Computed values

Formula, Space group, System, Functional, Remark, Result
molybdenum phosphide, P-6m2, "freestanding (10-10) thin film (t = 1.12 nm), asymmetric slab of 8 atomic layers, ordered Cl adlayer of 9.7 atoms/nm² on the P-terminated top surface, T = 300 K, transport along [0001], projected onto atomic spheres", DFT (r2SCAN), the adsorbed atoms are so close that they probably repel and overlap, "layer-resolved ballistic conductance fraction (layer 6 from the top, Mo plane) 13.4 %; layer-resolved ballistic conductance fraction (layer 7 from the top, P plane) 1.8 %; layer-resolved ballistic conductance fraction (layer 8 from the top, Mo plane) 27.8 %"
iridium, Fm-3m, "freestanding (111) thin film (t = 1.78 nm), 8 atomic layers thick, top surface covered by an ordered fluorine overlayer at 7.8 atoms nm⁻², T = 300 K, current ∥ [10-1], from atomic-sphere projections", DFT (r2SCAN), -, "relative contribution of adsorbed fluorine to the ballistic conductance 1.0 %; ballistic conductance projected onto layer 1 from the top, normalized to the total 13.2 %; ballistic conductance projected onto layer 2 from the top, normalized to the total 11.7 %; ballistic conductance projected onto layer 3 from the top, normalized to the total 10.9 %; ballistic conductance projected onto layer 4 from the top, normalized to the total 11.5 %; ballistic conductance projected onto layer 5 from the top, normalized to the total 11.2 %"